With DFT (r2SCAN), we obtain for the F_O substitutional defect in the TiN(001)/m-HfO₂(010)/TiN(001) heterostructure with 3.7 O/nm² in excess (within the monoclinic HfO₂ layer, d = 4.7 Å from the electrode's outermost plane, interface 1, 3 Hf neighbours, 9.4×10¹³ cm^-2) (remark: one site in one model; includes a wider rearrangement of the stack; not checked against measurements) an E_f(EF,electrode) relative to molecular F₂ and molecular O₂ of -0.38 eV.
With DFT (PBEsol), we obtain for interstitial B in a stack of amorphous HfO2 and amorphous SiO2 between TiN(001) electrodes with 1.7 more O per nm² (1.5 Å from the electrode's outer plane at interface 1 (with the amorphous HfO2), 8.6×10¹³ per cm²) (remark: one site in one model; includes a wider rearrangement of the stack; not checked against measurements) a formation energy at the electrode's Fermi level (against α-rhombohedral B) of 0.80 eV.